DFT results

Within harmonic transition-state theory on optB88-vdW//rev-vdW-DF2, the reaction SiN* → N* + Si* on Rh(111) (remark: the same calculation in rev-vdW-DF2 missed its lab check on barriers) is found to have a log10 of the forward rate constant in s⁻¹ (200 °C) of 9.3, a log10 of the forward rate constant in s⁻¹ (300 °C) of 9.9, a log10 of the forward rate constant in s⁻¹ (400 °C) of 10.2 and a log10 of the backward rate constant in s⁻¹ (300 °C, per site at unit coverages) of 6.1.
the reaction CH3Cl* → CH3* + Cl* on Sc/Si-terminated ScSi(010) (axes c < a < b) was studied in optB88-vdW//rev-vdW-DF2 (remark: the same calculation in rev-vdW-DF2 missed its lab check; the program warned about an electronic state), where its activation barrier from the adsorbed reactant equals 0.08 eV.
Within LAK on r2SCAN geometries, an O atom (bonded to 3 In at 2.06 to 2.13 Å) in non-crystalline In–Ga–Zn oxide with [In]:[Ga]:[Zn] = 5:1:3 (defect-free, quenched sample 2) (remark: such values missed their lab check; a learned potential made the glass) is found to have a quadrupole coupling C_Q of ¹⁷O of 5.87 MHz.
Within rev-vdW-DF2, adsorbed SiF3CH3 on the Si termination of C49-TiSi2(021) (indexed with a < c < b) (remark: this method missed its lab check on binding energies) is found to have a harmonic free energy of adsorption at 10 Pa (200 °C) of 0.85 eV, a harmonic free energy of adsorption at 10 Pa (300 °C) of 1.07 eV and a harmonic free energy of adsorption at 10 Pa (400 °C) of 1.29 eV.
CaPtCd (space group Pnma) (r2SCAN structure, axes b < a < c) was studied in HSE06 + Boltzmann transport with a constant relaxation time (remark: the same calculation in r2SCAN missed its lab check on Hall coefficients for a constant mean free path), where its ordinary weak-field Hall coefficient at 295 K (negative if electron-like) (field along a) equals 0.828 ×10⁻¹⁰ m³/C, its ordinary weak-field Hall coefficient at 295 K (negative if electron-like) (field along b) equals -1.53 ×10⁻¹⁰ m³/C, its ordinary weak-field Hall coefficient at 295 K (negative if electron-like) (field along c) equals -0.189 ×10⁻¹⁰ m³/C and its ordinary weak-field Hall coefficient at 295 K (negative if electron-like) (averaged over directions) equals -0.296 ×10⁻¹⁰ m³/C.
The (553) surface of TiN (space group Fm-3m) (unreconstructed, vicinal to N-ended (111), second lowest-energy edge termination in PBEsol at midway chemical potentials, whose least coordinated atom is N with 2 neighbours, with 0.33 more N atoms per period than the crystal and its terraces would have) was studied in r2SCAN+rVV10 on rescaled PBEsol geometries (remark: not checked against measurements; a single point with large forces left, so relaxing it would change the energy; run without spin, though a magnetic state lies lower; may include a rearrangement that the flat terrace's cell can't make), where its surface energy (chemical potentials midway between the pure elements' limits) equals 4.49 J/m2.
Within transition-state theory on ωB97M-V//r2SCAN+rVV10, the reaction Ge2H6(g) → GeH3* + GeH3* (dissociative adsorption) at the two atoms of one dimer (bare Ge and bare Ge) on otherwise hydrogen-covered silicon (001)-(2×1) surface (2.36 nm² cell) (remark: r2SCAN+rVV10 missed its lab check on barriers) is found to have a log10 of the rate constant of crossing the barrier in s⁻¹ (from the adsorbed state, 800 °C) of 9.2 and a log10 of the rate constant of crossing the barrier in s⁻¹ (from the adsorbed state, 1000 °C) of 9.6.
the 180° DW on (31-40) in wurtzite-type AlN (an IDB* with a kink every 3½ cells, whose step moves those kinks, at +1% biaxial strain across the polar axis) was studied in GGA-PBEsol (remark: not checked against measurements), where its wall energy equals 266.3 mJ/m², its barrier for the whole wall to move one step equals 120.2 mJ/m² and its change in polarization across the wall equals 257.5 μC/cm².
Within r2SCAN+rVV10, HfO2:(Y,Ta) in the polar Pca2₁ phase, on 6.25% and 6.25% of cation sites respectively ((001) film at 0% biaxial strain, one quasi-random Hf28Y2Ta2O64 cell) is found to have a volume per cation site of 33.30 Å³, a mean polar displacement of the anions from their fluorite sites of 0.285 Å and a mean in-plane stress (positive if tensile) of 0.0 GPa.
One Cl2 molecule in amorphous SiC:H with a hydrogen content of 42 at.% (simulation cell Si40C44H60) (at one cell's lowest site, centred 2.67 Å from the nearest atom of the undisturbed glass, closest contact Cl to H 2.07 Å) was studied in rev-vdW-DF2 on r2SCAN+rVV10 geometries (remark: not checked against measurements; the glass is a bond-switching model; for the intact gas, which may also react with the glass), where its solution energy (from the free gas, negative if bound) equals -0.52 eV.
Within HSE, F on O's site in amorphous InGaZnO4 (at an O site originally bonded to In at 2.06 Å, Zn at 2.16 Å, In at 2.21 Å, In at 2.24 Å, Fermi level at the conduction band minimum, against ½F2 and ½O2) (remark: a learned potential made the glass; not checked against measurements; one site in one model) is found to have a formation energy (charge +1) of -0.92 eV.
Within PBE0-D3(BJ)//ωB97X-D3(BJ), the gas-phase dissociative electron attachment e⁻ + RuEt(CO) → Ru(CO) + C2H5⁻ (remark: not checked against measurements) is found to have a thermochemical threshold energy at 0 K of 2.77 eV.
Within r2SCAN+rVV10, single-layer GeSe with the SnS-type structure (at +2% strain along the armchair axis with the other axis held, relaxed from a polar start) (remark: not checked against measurements) is found to have a valence band maximum relative to the vacuum above (at 0.76 of the way from Γ to X) of -5.113 eV and a conduction band minimum relative to the vacuum above (at 0.76 of the way from Γ to Y) of -3.384 eV.
Within ωB97M-V//PBE0-D3(BJ), the gas-phase reaction Cu(hfac)(vtms) + HF → CuF(vtms) + Hhfac (hfac: hexafluoroacetylacetonato, vtms: vinyltrimethylsilane) (remark: not checked against measurements) is found to have a reaction enthalpy at 298 K of 88.5 kJ/mol, a Gibbs energy of reaction at 298 K and 1 bar of 71 kJ/mol, a Gibbs energy of reaction at 500 K and 1 bar of 58 kJ/mol and a Gibbs energy of reaction at 700 K and 1 bar of 46 kJ/mol.
The reaction SiH3CH3(g) → SiH2CH3* + H* (dissociative adsorption) at the two atoms of one dimer (bare Si and bare Si) on clean Si(001)-2x1, one Sb in the nearest non-bonded like site of the top layer (2.36 nm² cell) was studied in r2SCAN+rVV10, where its Si-Si distance at the transition state (a bond that the reaction forms) equals 2.83 Å, its H-Si distance at the transition state (a bond that the reaction forms) equals 1.59 Å, its Si-H distance at the transition state (a bond that the reaction breaks) equals 1.74 Å and its lower bound on the transition state's imaginary frequency equals 137 cm-1.
Within r2SCAN-D4/SMD//B3LYP-D4, the aqueous Si(OH)3-CH(SiH3)2 + H2O reaction (Si–C cleavage, cluster model of SiC or SiCO) (3 further explicit waters, in pure water, associative path) (remark: this method missed its lab check) is found to have a Gibbs energy of the reactant complex relative to the separated reactants (25 °C) of 5.9 kJ/mol, a Gibbs energy of the intermediate relative to the separated reactants (adduct, 25 °C) of 94.3 kJ/mol, a Gibbs energy of the second transition state relative to the separated reactants (Si-C breaks and 3 H transfers, 25 °C) of 138.5 kJ/mol and a Gibbs energy of the product complex relative to the separated reactants (25 °C) of -72.4 kJ/mol.
Ru substituting for one Si atom in the top layer of the Co/Si-terminated CoSi(100) surface was studied in rev-vdW-DF2 (remark: this method missed its lab check on pure metals), where its segregation energy (from the like site 4.4 Å deep, negative if this site is favored) equals -0.44 eV.
Within r2SCAN+rVV10, t-phase HfO2 (space group P42/nmc) with 3.12 cation% La and 3.12 cation% Nb (stress-free, one quasi-random Hf30LaNbO64 cell) (remark: this method missed its lab check; the tetragonal cell is distorted, and is tetragonal only on average) is found to have an energy relative to the polar Pca21 phase of 62.5 meV per formula unit.
Within rev-vdW-DF2, the reaction Ru(cymene)(chd)* → Ru(cyclo[C(C(CH3)2)CHCHC(CH3)CHCH])(chd)* + H* on Ru(0001) precovered with 0.6 cymene per nm² (1.59 nm² cell, chd: 1,3-cyclohexadiene, cymene: p-cymene) (remark: this method missed its lab check on clean surfaces' barriers) is found to have an activation barrier from the adsorbed reactant of 0.26 eV and an energy of the transition state less that on the clean surface, both relative to the gas of 0.35 eV.
Within CCSD(T)//ωB97X-D3(BJ), the gas-phase ligand exchange SiH3N(CH3)2 + BH3 → SiH4 + BH2N(CH3)2 (remark: not checked against measurements) is found to have a reaction enthalpy at 298 K of -123.4 kJ/mol.
Within r2SCAN+rVV10, (La, Ge)-codoped HfO2 in the antipolar Pbca structure (12.5% and 6.25% cation substitution, respectively, with compensating vacancies at 3.12% of O sites) (stress-free, one quasi-random Hf26La4Ge2O62 cell) is found to have an effective coordination number of La of 7.1, a mean bond length of La of 2.431 Å, an effective coordination number of Hf of 6.5, a mean bond length of Hf of 2.124 Å, an effective coordination number of Ge of 4.4 and a mean bond length of Ge of 1.846 Å.
An O atom (bonded to 3 In and 1 Zn; 2.86 Å from the defect) at an O vacancy (charge 0; the missing O was bonded to 2 In and 2 Zn; nearest metals Zn at 1.7 Å, In at 2.0 Å, Zn at 2.3 Å, In at 2.5 Å and In at 3.2 Å) in non-crystalline In–Ga–Zn oxide with [In]:[Ga]:[Zn] = 3:1:2 was studied in r²SCAN (remark: such values missed their lab check; a learned potential made the glass; it may ionize in a larger cell), where its quadrupole coupling C_Q of ¹⁷O equals -1.63 MHz and its field-gradient asymmetry η equals 0.65.
Within LAK on r2SCAN geometries, an O atom (bonded to 4 In; 2.96 Å from the defect) at an O vacancy (charge 0; the missing O was bonded to 3 In; nearest metals In at 1.7 Å, In at 2.1 Å, In at 2.3 Å, In at 3.3 Å and In at 4.0 Å) in amorphous-phase In2O3 (remark: such values missed their lab check; a learned potential made the glass; the structure isn't a minimum in HSE06; it may ionize in a larger cell) is found to have a quadrupole coupling C_Q of ¹⁷O of 0.87 MHz.
Within r2SCAN+rVV10 on rev-vdW-DF2 geometries, an ordered monolayer of the phosphonic acid C11H25O4P (R-PO(OH)2 → RPO3H* + H*, R = 11-hydroxyundecyl, H* on a surface anion) on bare monoclinic WO3(001) (remark: not checked against measurements; a small difference, which magnifies errors; at one density or more, protons moved, so the layer isn't quite the equation's product) is found to have a reaction energy per added molecule (on going from 1.84 to 3.69 per nm², negative if favourable) of -3.0 eV.
Within r2SCAN+rVV10//rev-vdW-DF2, the reaction Al(N(CH3)2)3Cl* → Al(N(CH3)2)2Cl* + N(CH3)2* on Al-terminated γ-TiAl(110) (remark: the same calculation in rev-vdW-DF2 missed its lab check; the slab's lower magnetic state isn't used) is found to have an activation barrier from the adsorbed reactant of 0.63 eV.
Within ωB97X-D3(BJ), gaseous Si(OCH3)3(CHCH2CH3) is found to have a dipole moment of 0.99 D.
the reaction CF3C(O)2CHC(CF3)O* → hfac* + O* on Ir(211) (hfac: hexafluoroacetylacetonate) was studied in rev-vdW-DF2, where its C-O distance in the transition state (breaking bond) equals 2.00 Å, its magnitude of the transition state's imaginary frequency (rigid slab) equals 195 cm-1, its net Bader charge on the adsorbate in the transition state equals -1.45 e and its zero-point correction to the forward barrier equals -0.03 eV.
Within HSE06 on r2SCAN geometries, an O atom (bonded to 2 Ga and 2 Zn; to 1 Ga and 2 Zn without the defect; 3.69 Å from the defect) at an O vacancy (charge +2; the missing O was bonded to 1 Ga and 2 Zn; nearest metals Ga at 1.8 Å, Zn at 2.1 Å, Zn at 2.2 Å, Ga at 3.2 Å and Zn at 3.5 Å) in non-crystalline Ga-Zn oxide of metal composition Ga:Zn = 1:1 (remark: such values missed their lab check; a learned potential made the glass) is found to have a quadrupole coupling C_Q of ¹⁷O of -4.03 MHz.
Within harmonic transition-state theory on rev-vdW-DF2, the formation of AlF2* and CH3CH(CH2)CH3* from Al(CH3CH(CH2)CH3)F2* on the RuAl(100) surface terminated by aluminum (remark: this method missed its lab check on barriers) is found to have a log10 of the forward rate constant in s⁻¹ (200 °C) of 1.0, a log10 of the forward rate constant in s⁻¹ (300 °C) of 3.1, a log10 of the forward rate constant in s⁻¹ (400 °C) of 4.6, a log10 of the backward rate constant in s⁻¹ (300 °C, per site at unit coverages) of 8.8 and a log10 of the reaction probability per collision from the gas (300 °C) of 0.0.
Within PBEsol ΔSCF on r2SCAN+rVV10 geometries, a C atom (in C12H33HfN4; bonded to 2 H, N and C; C-N 1.48 Å, C-C 1.52 Å) of reacted Hf(NEtMe)4 (turned into C12H33HfN4 (with H from the slab, on O)) on amorphous SiO2 with 4.1 OH per nm² (coverage 0.69 per nm²) (remark: not checked against measurements; one small patch, and a learned potential made the glass; the surface is metastable, as it has a lower form; other products may be lower) is found to have a core-level C 1s binding-energy shift (relative to C bonded to 2 H, N and C in gaseous Hf(NEtMe)4) of -0.04 eV.
gaseous TaCl4(OSiMe3)⁺ (doublet, in loosely held pieces, cation of: tetrachloro(trimethylsiloxo)tantalum) was studied in ωB97X-D3(BJ), where its Hirshfeld charge on the Ta atom equals 0.74 e, its least positive Hirshfeld charge on one Cl atom equals -0.02 e, its most positive Hirshfeld charge on one Cl atom equals -0.01 e, its Hirshfeld spin population on the Ta atom equals 0.01 and its Hirshfeld spin population on each Cl atom equals 0.00.
Bis(ethylcyclopentadienyl)ruthenium adsorbed on a full inhibitor layer of trimethoxy(propyl)silane (bound by Si(nPr)(OMe)3 → SiC5H13O2* + CH2O* + ½ H2; 2.0 per nm²) on clean Mo(110) (1.54 nm² cell, gas at 10 Pa) was studied in transition-state theory on optB88-vdW//r2SCAN+rVV10 (remark: not checked against measurements; with estimated vibrations), where its log10 of the equilibrium fractional coverage by the intact molecule, ignoring reactions (250 °C) equals -5.8.